Calculated properties

Formula  System  Functional  Minimum Ir-H distance [Å]  Minimum Ir-F distance [Å]
gaseous IrH2F2⁺  triplet, rearranged, cation of: difluorodihydridoiridium  ωB97X-D3(BJ)  1.534  1.805